Within ωB97X-D3(BJ), gaseous SnH3(OSiMe3)⁻ (doublet, anion of: trihydrido(trimethylsiloxo)tin) is found to have a maximum H-Sn-O angle of 164 °.